formula, space group, case, method, remark, result
monoclinic ZrTaNb4N6, C2/m, at 2.5 GPa, r2SCAN meta-GGA, -, maximum first-shell bond length around niobium 2.375 Å; relative volume change -0.807 %
orthorhombic Nb3B4, Immm, -3% biaxial strain in the (001) plane, DFT (PBE), -, maximum first-shell bond length around niobium 2.652 Å; lattice strain perpendicular to the (001) planes 1.905 %
HfZrNb2O8, Pmm2, +0.75% biaxial strain in the (001) plane, DFT (PBE), -, maximum first-shell bond length around niobium 2.051 Å; lattice strain perpendicular to the (001) planes -0.392 %
monoclinic NbVO5, Cc, +4.5% uniaxial strain along [001], DFT (PBE), -, maximum first-shell bond length around niobium 2.320 Å; mean transverse strain ε_trans -0.866 %
orthorhombic Ta4NbN5, Amm2, -3% biaxial strain in the (001) plane, DFT (PBEsol), -, maximum first-shell bond length around niobium 2.219 Å; lattice strain perpendicular to the (001) planes 1.759 %
orthorhombic KNbO3, Amm2, -, DFT (PBEsol), -, maximum first-shell bond length around niobium 2.143 Å
monoclinic NbMoN2, Cm, -2% biaxial strain in the (001) plane, DFT (PBEsol), -, maximum first-shell bond length around niobium 2.234 Å; lattice strain perpendicular to the (001) planes 1.464 %
TiAlNb5Ru7, Amm2, -, DFT (PBE), -, maximum first-shell bond length around niobium 3.351 Å
orthorhombic NbW4, Fmmm, -3% uniaxial strain along [010], DFT (PBEsol), -, maximum first-shell bond length around niobium 2.829 Å; mean transverse strain ε_trans 0.992 %
orthorhombic HfTa2NbO8, Imm2, -0.8% biaxial strain in the (100) plane, r2SCAN meta-GGA, -, maximum first-shell bond length around niobium 2.149 Å; lattice strain perpendicular to the (100) planes 0.429 %
monoclinic Nb5O12, C2, -0.8% biaxial strain in the (100) plane, DFT (PBE), -, maximum first-shell bond length around niobium 2.130 Å; lattice strain perpendicular to the (100) planes 0.799 %
TaNbO5, Pmm2, -2% biaxial strain in the (100) plane, DFT (PBE), -, maximum first-shell bond length around niobium 2.186 Å; lattice strain perpendicular to the (100) planes 1.507 %
orthorhombic HfTaNb2C4, Cmmm, at 3 GPa, r2SCAN meta-GGA, -, maximum first-shell bond length around niobium 2.251 Å; relative volume change -0.964 %
monoclinic Nb8AsP7, C2, +0.75% biaxial strain in the (001) plane, DFT (PBE), -, maximum first-shell bond length around niobium 2.605 Å; lattice strain perpendicular to the (001) planes -0.311 %
orthorhombic TaNb7N8, Fmm2, -, DFT (PBEsol), -, maximum first-shell bond length around niobium 2.221 Å
orthorhombic NbMoV2O8, Pmmm, +1.6% biaxial strain in the (001) plane, DFT (PBE), -, maximum first-shell bond length around niobium 2.009 Å; lattice strain perpendicular to the (001) planes -0.704 %
orthorhombic MnNbS4, Amm2, -, rev-vdW-DF2, -, maximum first-shell bond length around niobium 2.464 Å
monoclinic YNbO4, P21/c, +2.4% uniaxial strain along [001], DFT (PBE), -, maximum first-shell bond length around niobium 2.078 Å; mean transverse strain ε_trans -0.789 %
orthorhombic TaNbN2, Imm2, +3% uniaxial strain along [001], DFT (PBE), -, maximum first-shell bond length around niobium 2.267 Å; mean transverse strain ε_trans -0.579 %
ZrNbMn, Imma, +1.6% uniaxial strain along [001], DFT (PBE), -, maximum first-shell bond length around niobium 3.086 Å; mean transverse strain ε_trans -0.633 %
orthorhombic Ba2FeNbO6, Amm2, +0.8% biaxial strain in the (001) plane, DFT (PBE), -, maximum first-shell bond length around niobium 2.095 Å; lattice strain perpendicular to the (001) planes -0.439 %
monoclinic Hf3NbC2N2, Cm, -1.5% uniaxial strain along [001], DFT (PBE), -, maximum first-shell bond length around niobium 2.331 Å; mean transverse strain ε_trans 0.371 %
NbWMo2, Cmm2, -1.5% uniaxial strain along [100], DFT (PBE), -, maximum first-shell bond length around niobium 3.264 Å; mean transverse strain ε_trans 0.377 %
orthorhombic NbW2IrO8, Cmmm, -, DFT (PBE), -, maximum first-shell bond length around niobium 2.049 Å
orthorhombic HfTa3NbC5, Imm2, -1.5% biaxial strain in the (001) plane, DFT (PBE), -, maximum first-shell bond length around niobium 2.244 Å; lattice strain perpendicular to the (001) planes 0.883 %
R-Nb2O5, -, +1% biaxial strain in the (001) plane, DFT (PBE), "doubtful: the pseudopotential, basis or grid may have caused an error", maximum first-shell bond length around niobium 2.247 Å; lattice strain perpendicular to the (001) planes -0.612 %
orthorhombic NbTiMoN3, Amm2, -, r2SCAN meta-GGA, -, maximum first-shell bond length around niobium 2.198 Å
orthorhombic AlNbO4, Pbcn, -2.4% biaxial strain in the (001) plane, r2SCAN meta-GGA, -, maximum first-shell bond length around niobium 2.062 Å; lattice strain perpendicular to the (001) planes 2.094 %
orthorhombic Ti2ZrNbGe2Si6, C222, -, DFT (PBEsol), -, maximum first-shell bond length around niobium 2.789 Å
orthorhombic TiNbSiGe, Pmm2, -1% biaxial strain in the (001) plane, r2SCAN meta-GGA, -, maximum first-shell bond length around niobium 3.152 Å; lattice strain perpendicular to the (001) planes 0.825 %
orthorhombic TaNbP2, Imm2, -1% uniaxial strain along [100], DFT (PBE), -, maximum first-shell bond length around niobium 2.540 Å; mean transverse strain ε_trans 0.339 %
orthorhombic NbMo3S8, Imm2, +1% biaxial strain in the (001) plane, PBE+D3(BJ), -, maximum first-shell bond length around niobium 2.443 Å; lattice strain perpendicular to the (001) planes -0.282 %